Computed values

compound; symmetry; functional; result
MnBaTlCl5; #15; r2SCAN+U+rVV10; "Mn-site V_zz 1.53 ×10²¹ V/m²; η of the EFG at Mn 0.43; unsigned quadrupole coupling constant (QCC) of Mn 12.2 MHz; Mn NQR frequency ν_NQR (highest line) 3.54 MHz"
GaNiHf; #190; DFT-r2SCAN; "Hf-site V_zz 10.5 ×10²¹ V/m²; η of the EFG at Hf 0.75; unsigned quadrupole coupling constant (QCC) of Hf 857 MHz; Hf NQR frequency ν_NQR (highest line) 173 MHz; Ga-site V_zz 2.97 ×10²¹ V/m²; η of the EFG at Ga 0.99"
FrNa2BS3; Pmmn; r2SCAN+rVV10; "B-site V_zz 2.38 ×10²¹ V/m²; η of the EFG at B 0.08; unsigned quadrupole coupling constant (QCC) of B 2.33 MHz; B NQR frequency ν_NQR (highest line) 1.17 MHz"
KBH4; #166; DFT-r2SCAN; "B-site V_zz 0.021 ×10²¹ V/m²; η of the EFG at B 0.00; unsigned quadrupole coupling constant (QCC) of B 0.021 MHz; B NQR frequency ν_NQR (highest line) 0.010 MHz"
Rb4HgP2S8; P-1; r2SCAN+rVV10; "P-site V_zz 3.75 ×10²¹ V/m²; η of the EFG at P 0.12"
CuPtRh2; #119; DFT-r2SCAN; "Cu-site V_zz 0.89 ×10²¹ V/m²; η of the EFG at Cu 0.00; unsigned quadrupole coupling constant (QCC) of Cu 4.74 MHz; Cu NQR frequency ν_NQR (highest line) 2.37 MHz"
Y8SbP3Te4; #166; r2SCAN+rVV10; "Sb-site V_zz 0.95 ×10²¹ V/m²; η of the EFG at Sb 0.00; unsigned quadrupole coupling constant (QCC) of Sb 12.4 MHz; Sb NQR frequency ν_NQR (highest line) 3.73 MHz; P-site V_zz -0.37 ×10²¹ V/m²; η of the EFG at P 0.61"
HgPbCl4; #15; r2SCAN+rVV10; "Pb-site V_zz 3.99 ×10²¹ V/m²; η of the EFG at Pb 0.88"
InAu4Mg3; #123; DFT-r2SCAN; "In-site V_zz 0.72 ×10²¹ V/m²; η of the EFG at In 0.00; unsigned quadrupole coupling constant (QCC) of In 13.3 MHz; In NQR frequency ν_NQR (highest line) 2.22 MHz"
PdRhNb6; #200; DFT-r2SCAN; "Nb-site V_zz 9.73 ×10²¹ V/m²; η of the EFG at Nb 0.26; unsigned quadrupole coupling constant (QCC) of Nb 75.3 MHz; Nb NQR frequency ν_NQR (highest line) 12.5 MHz; Rh-site V_zz 0.00 ×10²¹ V/m²; Pd-site V_zz 0.00 ×10²¹ V/m²"
K2TeI2Cl4; #87; r2SCAN+rVV10; "I-site V_zz 54.8 ×10²¹ V/m²; η of the EFG at I 0.00; unsigned quadrupole coupling constant (QCC) of I 911 MHz; I NQR frequency ν_NQR (highest line) 273 MHz; Cl-site V_zz 16.6 ×10²¹ V/m²; η of the EFG at Cl 0.08"
CuZr4Hf; #123; DFT-r2SCAN; "Hf-site V_zz 5.91 ×10²¹ V/m²; η of the EFG at Hf 0.00; unsigned quadrupole coupling constant (QCC) of Hf 482 MHz; Hf NQR frequency ν_NQR (highest line) 103 MHz; Cu-site V_zz -2.87 ×10²¹ V/m²; η of the EFG at Cu 0.00"